Computed values

| Formula | Symmetry | Theory | Calculated energy gap [eV] |
|---|---|---|---|
| C3HClS3 | P21/c | HSE06+D3(BJ) | 3.1 |